Cs2ReI6 in #225
functional: r2SCAN+rVV10
formation energy: -0.9 eV per atom

SrMn3(AsO4)3 in #74
functional: r2SCAN+U
formation energy: -2.0 eV per atom